Within PBEsol (partly with r²SCAN force constants) + T-matrix and Boltzmann transport, Br_C in 4H-SiC (4H phase, 1×10²⁰ cm⁻³ defects on C h sites, charge state +3, without free-carrier scattering, orientationally averaged) (remark: the same calculation in r2SCAN missed its lab check on dopants that give free carriers; the defect's scattering is probably a little low; from a small supercell, whose images affect the defect strongly) is found to have a lattice thermal conductivity at 300 K with defect scattering from force-constant changes only of 255 W/(m K).
Within optB88-vdW//rev-vdW-DF2, SiH2Cl(ads) → SiH2(ads) + Cl(ads) on the Mo(321) surface (remark: the same calculation in rev-vdW-DF2 missed its lab check; further bonds break past the saddle) is found to have an activation energy from the adsorbed reactant of 0.15 eV.
Within harmonic transition-state theory on rev-vdW-DF2, the reaction cyclo[CCHCHCHCH]* → cyclo[CCCHCHCH]* + H* on Al-terminated θ-CuAl2(001) (remark: this method missed its lab check on barriers; the surface itself rearranges) is found to have a log10 of the forward rate constant in s⁻¹ at 200 °C of 0.8, a log10 of the forward rate constant in s⁻¹ at 300 °C of 3.0, a log10 of the forward rate constant in s⁻¹ at 400 °C of 4.6 and a log10 of the reverse rate constant in s⁻¹ at 300 °C, per site at unit coverages of 4.7.
Within r²SCAN with a full core hole, an O atom (neighbours In at 2.01 Å (which has 4 O), In at 2.17 Å (6 O), In at 2.30 Å (6 O), Zn at 2.32 Å (5 O); 2.28 Å from the defect) at an O vacancy (charge +2; the missing O was bonded to 2 In and 1 Zn; nearest metals Zn at 2.0 Å, In at 2.4 Å, In at 2.6 Å, In at 3.1 Å and Zn at 3.1 Å) in amorphous phase of In-Ga-Zn-O with 4:2:3 cation stoichiometry (spectrum broadened by 1 eV, photon energies calibrated using the experimental ZnO peak) (remark: such values missed their lab check; a learned potential made the glass) is found to have a leading-edge position of the O K-edge XAS at σ_abs = 0.25 Mb of 530.60 eV, a normalized first moment of the O K-edge XAS spectrum over 528–548 eV of 538.13 eV, an O K-edge XAS peak position (1st of 3 peaks) of 533.8 eV, an energy of the 2nd of 3 maxima in the oxygen K-edge X-ray absorption spectrum of 537.2 eV and an energy position of peak 3 of 3 in the O K-edge absorption spectrum of 540.9 eV.
Within r2SCAN meta-GGA, interstitial H in amorphous In-Ga oxide (In:Ga = 1:5) (charge -1, with H bonded to Ga at 1.54 Å, and 2.47 Å from the nearest O) (remark: a learned potential made the glass; this method's wavenumbers just missed their lab check) is found to have a highest-frequency H vibrational mode (harmonic) of 2005 cm-1 and a net charge on H by Bader partitioning of -0.38 e.
Within CCSD(T)//ωB97X-D3(BJ), the vapor-phase elimination of atomic I from PI3 to give PI2 (remark: not checked against measurements) is found to have a bond dissociation energy at 0 K of 1.78 eV.
Within r2SCAN meta-GGA, polar orthorhombic (Pca21) Hf0.5Zr0.5O2 with uncompensated vacancies on 1.56% of the O sites ((001) film at +2% biaxial strain, one quasi-random Hf16Zr16O63 cell, single domain, axis 1 the long one and 3 along the polarization as counted from fluorite) (remark: not checked against measurements) is found to have a C11 of 233 GPa, a C22 of 363 GPa, a C33 of 342 GPa, a C23 of 104 GPa, a C13 of 60 GPa and a C12 of 68 GPa.
the gas-phase reaction InMe2(SMe) → InMe2 + SMe was studied in PBE0-D3(BJ), where its In-S bond length to the leaving ligand in the reactant equals 2.401 Å, its total Wiberg-Mayer bond order to the leaving ligand equals 1.01, its inverse compliance constant of the breaking bond equals 168 N/m, its total Bader charge of the departing ligand in the reactant complex equals -0.49 e and its electronic dissociation energy to unrelaxed fragments equals 318 kJ mol⁻¹.
An O atom (bonded to 3 W of the surface; one of 3 alike) of reacted O3 (split into 3 × O (on W)) on bare W(110) (coverage 0.88 per nm²) was studied in r²SCAN ΔSCF on r²SCAN+rVV10 geometries (remark: its lab check passed, but had no case like this; other products may be lower), where its O 1s core-level binding energy relative to E_F (calibrated against one experimental peak) equals 530.50 eV.
N_i in m-HfO2 (spin-polarized, total moment 1 μB at charge state 0 and 0 μB at charge state -1) was studied in HSE06 hybrid DFT (remark: the host also self-traps holes; such energies were too low in their lab check), where its vertical optical emission energy, defect to valence band, charge -1 before capture equals 1.03 eV and its E_opt (vertical), hole photoionization to the valence band from charge 0 equals 4.35 eV.
Within ωB97M-V//r²SCAN+rVV10, the reaction NH2(g) + H* → NH3(g) (abstraction by a radical) at a surface N adatom on AlN (0001) growth surface, 2×2, with N adatoms and H surface coverage (surface supercell of 1.00 nm²) (remark: not checked against measurements; the surface has already gained unpaired spins) is found to have a pre-reaction adsorption energy, negative when bound of -1.83 eV.
Within r²SCAN+rVV10, the reaction SiH3Cl(g) → SiH2Cl* + H* (dissociative adsorption) at two neighbouring rebonded atoms at a step's foot (bare Si and bare Si) on clean 2×1-reconstructed Si(001) surface containing rebonded SB steps (surface supercell of 4.73 nm²) (remark: this method missed its lab check on barriers; the steps were kept buckled, though a level form with spins is lower in some methods) is found to have an activation energy with respect to the adsorbed reactant of 0.13 eV, an apparent barrier referenced to separated reactants of -0.36 eV and an effective energy barrier (largest climb from any state to any later state on the path) of 0.13 eV.
An O atom (bonded to 3 In and 1 Zn at 1.88 to 2.33 Å) in amorphous In-Zn oxide (In:Zn = 5:1) (defect-free, quenched sample 1) was studied in r2SCAN meta-GGA (remark: such values missed their lab check; a learned potential made the glass), where its C_Q (e²qQ/h) of ¹⁷O equals 3.71 MHz and its quadrupolar asymmetry parameter η_Q equals 0.53.
Within r2SCAN meta-GGA, Ir_i in beta-Si3N4 (spin-polarized, total moment 1 μB at charge state 0 and 0 μB at charge state -1) (remark: such values missed their lab check) is found to have a reorganization energy in charge state 0, from the optimized geometry of charge state -1 of 1.43 eV, a Huang-Rhys parameter for charge state 0, from the relaxed geometry of charge state -1 of 66, an energy of the effective phonon mode at charge 0, 1D configuration coordinate for the 0/-1 transition of 19 meV, a reorganization energy in charge state -1, from the optimized geometry of charge state 0 of 1.38 eV, a Huang-Rhys parameter for charge state -1, from the relaxed geometry of charge state 0 of 55 and an energy of the effective phonon mode at charge -1, 1D configuration coordinate for the 0/-1 transition of 22 meV.
N on O's site next to a vacancy of O in β-Ga2O3 (C2/m) (charge 0, spin 1/2, on the O site with 3 Ga at a mean 1.91 Å and the O site with 4 Ga at a mean 2.01 Å, about Cs symmetry, nucleus: Ga with 3 O at 1.85 to 1.88 Å, with the most spin) was studied in DD-PBE0 on HSE06 geometries (remark: this charge is never the stable one; the isotropic part lacks core polarization), where its gallium-69 contact hyperfine constant equals 2607 MHz and its b(⁶⁹Ga) (axial hf term, A∥ = a + 2b) equals 81.4 MHz.
An Al atom (bonded to 3 Cl, and to 2 Si and 2 Ti of the surface) of intact adsorbed AlCl3 on bare C54-TiSi2(001) (coverage 0.64 per nm²) was studied in RPBE ΔSCF on r²SCAN+rVV10 geometries (remark: its lab check passed, but had no case like this; the thin slab distorts; the surface is metastable, as it has a lower form; its calibration, in a metal, may not carry over; at best metastable, as a reacted form is lower; a bond of the surface opens), where its Al 2p3/2 core-level binding energy relative to E_F (calibrated against one experimental peak) equals 74.28 eV.
Within HSE06 (partly with r²SCAN force constants) + T-matrix and Boltzmann transport, S on C's site in C (Fd-3m) (neutral, 1e20 defects/cm³) (remark: the same calculation in r2SCAN missed its lab check; from a small supercell, whose images affect the defect strongly; the force constants are rough) is found to have a loss of lattice thermal conductivity (LTC) at 300 K of 80 % and a defect-induced thermal resistivity at 300 K of 1.5 m K/kW.
Within rev-vdW-DF2//r²SCAN+rVV10, (cyclopentadienyl)tris(dimethylamido)hafnium adsorbed on a full inhibitor layer of (dimethylamino)trimethylsilane (bound by SiMe3(NMe2) → SiC5H14N* + ½ H2; 1.9 per nm²) on pristine Ru(0001) (supercell area of 1.57 nm²) (remark: not checked against measurements) is found to have a non-dissociative adsorption energy (negative if bound) of -0.08 eV.
the gas-phase dissociation BMe2(NHtBu) → BMe(NHtBu) + CH3 was studied in B2GP-PLYP-D3(BJ)//ωB97X-D3(BJ) (remark: not checked against measurements), where its bond dissociation energy at 0 K equals 4.20 eV.
Within a collision-limit estimate on PBE0-D3(BJ), the gas-phase reaction Mo(CO)5(CNMe) → Mo(CO)5 + CNMe (CNMe: methyl isocyanide) (remark: not checked against measurements) is found to have a log₁₀ of the upper-bound high-pressure-limit rate coefficient in s⁻¹ at 200 °C of -2.5, a log₁₀ of the upper-bound high-pressure-limit rate coefficient in s⁻¹ at 300 °C of 1.2 and a log₁₀ of the upper-bound high-pressure-limit rate coefficient in s⁻¹ at 400 °C of 3.8.
Within ωB97M-V//PBE0-D3(BJ), the gas-phase reaction Cd(OEt)2 → CdH(OEt) + MeCHO (remark: not checked against measurements) is found to have a single-step barrier height in enthalpy at 298 K of 135.0 kJ mol⁻¹, a ΔG‡ (298 K, 1 bar), one step of 136 kJ mol⁻¹, a ΔG‡ (500 K, 1 bar), one step of 137 kJ mol⁻¹ and a ΔG‡ (700 K, 1 bar), one step of 137 kJ mol⁻¹.
An O atom (neighbours In at 2.04 Å (which has 5 O), In at 2.14 Å (6 O), In at 2.17 Å (6 O)) in amorphous phase of In-Ga-Zn-O with 10:1:1 cation stoichiometry (defect-free melt-quenched model 3, after rearrangement to a lower-energy configuration, 1 eV broadening, energies calibrated against the measured peak of ZnO) was studied in r²SCAN with half a core hole (remark: such values missed their lab check; a learned potential made the glass), where its leading-edge position of the O K-edge XAS at σ_abs = 0.25 Mb equals 531.31 eV, its normalized first moment of the O K-edge XAS spectrum over 528–548 eV equals 538.38 eV, its O K-edge XAS peak position (1st of 3 peaks) equals 533.3 eV, its energy of the 2nd of 3 maxima in the oxygen K-edge X-ray absorption spectrum equals 535.9 eV and its energy position of peak 3 of 3 in the O K-edge absorption spectrum equals 539.4 eV.
Within DD-PBE0 on r²SCAN geometries, an extra Co atom in amorphous TiO2 (Fermi level at mid-gap) (remark: not checked against measurements; a learned potential made the glass) is found to have a preferred charge state of 2 e.
N_O in amorphous Ga-Zn oxide (Ga:Zn = 5:1) (at the position of a host O atom formerly bound to Ga (1.83 Å), Ga (1.86 Å) and Ga (1.93 Å)) was studied in HSE06 hybrid DFT (remark: a learned potential made the glass; not checked against measurements, and a related check on crystals missed; a single hole may be bound too weakly; one site in one model; includes a lasting rearrangement of the glass), where its charge-state transition level (1-/0) under the CBM equals 1.37 eV and its acceptor ionization energy (1-/0) equals 2.01 eV.
adsorbed HCl on a bare monoclinic ZrO2 (-111) surface (coverage 0.75 per nm², reacted: split into Cl (on Zr) and H (on O), 1 Cl-H bond opened) was studied in r²SCAN+rVV10, where its net Bader charge on the adsorbate's original atoms equals -0.14 e and its shift in the local vacuum level above the surface upon adsorption equals 0.10 eV.
Within rev-vdW-DF2, CH3(ads) → CH2(ads) + H(ads) on the Ir(211) surface (remark: not checked against measurements) is found to have a reaction energy for separately adsorbed reactants and products of -0.44 eV.
the aqueous cleavage of the Si-N bond of Si(OH)3-NHSiH3 (a cluster model of silicon nitride) by NH2OH (by its O) (3 additional explicit H₂O, etchant at 1 mol L⁻¹, associative reaction path) was studied in PBE0-D3(BJ)/SMD//B3LYP-D4 (remark: this method missed its lab check), where its ΔG(separated reactants → product complex) at 25 °C equals -2.2 kJ mol⁻¹.
an O-vacancy defect near the Hf0.5Zr0.5O2(100) (orthorhombic)/SiO2 (amorphous) interface (d = 1.9 Å from interface 1 into a-SiO2, local coordination 2 × Si) was studied in HSE06 hybrid DFT (remark: one site in one model; a metastable level; the defect moves or rebonds away from this site; a nearby site is lower; a lower state of another sort isn't counted; not converged with the cell's size; this method missed its lab check), where its ε(+2/+1) − E_VBM (orthorhombic Hf0.5Zr0.5O2) equals 3.71 eV, its transition level below conduction band of orthorhombic Hf0.5Zr0.5O2 (+2/+1) equals 1.85 eV, its defect level (+2/+1) above E_V of a-SiO2 equals 4.23 eV and its E_C − E_t (+2/+1, a-SiO2) equals 3.24 eV.
Within HSE06 ΔSCF on r²SCAN+rVV10 geometries, a Hf atom (in Cl3Hf; bonded to 3 Cl, and to 3 O of the surface) of the adsorbed product of the step O-H* + HfCl4 → O-HfCl3* + HCl on (3OH + H2O)/GaN(0001) with one adsorbate on each top-layer Ga (areal coverage of 0.95 per square nanometer) (remark: not checked against measurements; the slab has an unscreened polarization field; the surface is metastable, as it has a lower form; the product may have lower forms; less sure for a transition metal in a compound) is found to have a Hf 4f7/2 XPS peak shift in binding energy, referenced to Hf with 4 bonded Cl neighbours in HfCl4 vapour of -2.20 eV.
Within r2SCAN meta-GGA, a nearest-neighbor C_N–H_i pair in h-BN (at the measured lattice, charge 0, C3v symmetry, local vibrational mode: the only one, mainly a stretch of C-H) is found to have a mode kinetic energy fraction on the defect H of 0.94, a mode kinetic energy fraction on the defect C of 0.06 and a vibration angle of the defect's H atom with respect to the c-axis of 0 degrees.
Within DD-r²SCAN, Pd_Si in quartz (SiO2) (P3_221) (net magnetization 1 μB (q = -1), 0 μB (q = -2), metastable geometry for q = -2) (remark: a lower state was found) is found to have a configuration coordinate displacement ΔQ for the -1/-2 transition of 7.21 amu^½ Å and a max. atomic displacement, -1/-2 of 0.51 Å.
Within LAK, substitutional La at the Al site in an amorphous Al2O3 stack between Mo(110) electrodes with 6.2 extra O/nm² (in a-Al2O3, 9.1 Å from the outermost atomic plane of the electrode at interface 2, coordinated by 4 O, 8.9×10¹³ cm⁻²) (remark: one site in one model; the defect moves or rebonds away from this site; includes a wider rearrangement of the stack; not checked against measurements) is found to have a formation energy at the electrode's Fermi level (against double hcp La and fcc Al) of 1.45 eV.